DFT results

When Ca2OBr2 (space group P21/c, monoclinic) is calculated with HSE, the computed bandgap energy is 5.4 eV.
We ran HSE on CsB2PO6 (space group C2/c) and found that its computed bandgap energy is 7.0 eV.
We ran HSE on hexagonal BaTiO3 (space group P63/mmc) and found that its computed bandgap energy is 3.4 eV. In the lab, BaTiO3 (tetragonal, P4mm) shows a band gap of 3.2 eV.
When KAl3SnBiSb3 (space group P3m1) is calculated with HSE, the computed bandgap energy is 0.8 eV.
We ran r²SCAN on HBO2 (space group Pna21, orthorhombic) and found that its computed bandgap energy is 7.5 eV.
We ran r²SCAN on Cs4Zn5BeTe8 (space group I222, orthorhombic) and found that its computed bandgap energy is 2.2 eV.
When Cu2ZnGe5P8 (space group I-4m2, tetragonal) is calculated with HSE, the computed bandgap energy is 0.3 eV.
When Ra2SiO4 (space group Pnma, orthorhombic) is calculated with DD-RSH-CAM with spin-orbit coupling, the computed bandgap energy is 7.4 eV.